Formula, Space group, System, Functional, Remark, Result
the product complex of the gas-phase abstraction Nb(CH3O)5 + NH2 → Nb(CH3O)4(HCHO) + NH3, -, doublet, PBE0-D3(BJ)//ωB97X-D3(BJ), not checked against measurements, enthalpy change from the free reactants at 298 K -124.5 kJ mol⁻¹
yttrium solute at the Σ3[1-10](111) symmetrical tilt grain boundary in body-centered cubic molybdenum, -, solute concentration at the boundary of 1 atom/0.69 nm², GGA-PBEsol, only its sign in r2SCAN was checked against measurements, "Δ(2γ_int) per solute atom in the Rice-Wang model, solute at its most stable site on either fracture surface (negative = embrittling) -2.12 eV"
Ga substituting for Mo in free-standing monolayer 2H-MoTe2, -, -, r²SCAN+rVV10, "a lower bound, as the guest's own compounds aren't counted; not checked against measurements", "formation enthalpy of the neutral defect in the Mo-rich limit, with the Ga chemical potential set by solid Ga 2.86 eV; formation enthalpy of the neutral defect in the Te-rich limit, with the Ga chemical potential set by solid Ga 2.20 eV"
h-BN, "P63/mmc, No. 194", "Mg–Si complex (Mg_B–Si_B), at the measured lattice, charge +1, spin 1/2, about C1 symmetry, nucleus: B with 3 N at 1.43 to 1.44 Å, 1.43 Å from the atom with the most spin", HSE, in a test radical the isotropic part was over 25% off the all-electron value, boron-11 hyperfine tensor eigenvalue closest to zero -10.5 MHz; intermediate-magnitude principal value of A(¹¹B) -22.9 MHz; ¹¹B principal hyperfine component A_zz (largest in magnitude) -25.9 MHz; core-polarization contribution to the ¹¹B isotropic hyperfine coupling constant 0.90 MHz
Cu(111)-supported Fe5 cluster, -, most stable structure that is 3D or stands on the surface, r²SCAN+rVV10, -, shortest intracluster Fe–Fe distance 2.29 angstrom; d_min to surface Cu 2.43 angstrom; Bader charge transfer from the cluster to the support (positive when the cluster loses electrons) 0.82 e; net spin magnetization of the cluster by Hirshfeld partitioning 15.7 μB; cluster–substrate binding energy excluding the relaxation of the detached cluster (positive = bound) 7.73 eV
bimolecular oxidative-addition reaction between CoH(PF3)3(g) and H2(g) producing CoH3(PF3)3(g), -, -, PBE0-D3(BJ)//ωB97X-D3(BJ), the same calculation in ωB97M-V missed its lab check on transition metals' reaction enthalpies, enthalpy of reaction at 298 K -78.9 kJ mol⁻¹
"indium dangling bond with two As neighbours and one O neighbour plus an added Cl atom, near an Al2O3/InAs(001) (In-terminated) interface", -, "within InAs at 0.5 Å from interface 2, formed by Al2O3 and the lower InAs(001) surface ending in a cation plane", r²SCAN, one site in one model; shallow levels aren't counted; a lower structure may be missing; includes a wider rearrangement of the stack, stable charge state across the InAs band gap 0.00 e
Al3Sc, "Pm-3m, No. 221", "free-standing 1.3 nm thick (110) film, 9 atomic planes, Al termination on each side, ordered N adsorption on the top surface at 4.2 atoms nm⁻², [1-10] transport at 300 K", RPBE on rescaled r²SCAN geometries, not checked against measurements, ballistic-limit G/W (chemical potential shift Δμ = -0.2 eV) 4.22 G₀/nm; ballistic-limit G/W (chemical potential shift Δμ = -0.1 eV) 4.68 G₀/nm; ballistic-limit G/W (chemical potential shift Δμ = +0.1 eV) 4.78 G₀/nm; ballistic-limit G/W (chemical potential shift Δμ = +0.2 eV) 4.84 G₀/nm